Calculated properties

crystal  functional  remark  result
electron-impact ion-pair formation from gas-phase CHBrI2 giving CHBrI⁺ and I⁻  CCSD(T)//ωB97X-D3(BJ)  not checked against measurements  thermodynamic energy threshold E_thr at 0 K 6.84 eV
decomposition of chemisorbed or physisorbed AlH(CH3)2 to surface-bound Al(CH3)2 and H on Al/Ir-terminated IrAl(110)  r2SCAN+rVV10//rev-vdW-DF2  this method puts whole depositions too far uphill; a bond is so stretched that an adsorbate may be little more than its pieces  ΔE_rxn (species adsorbed separately) -0.11 eV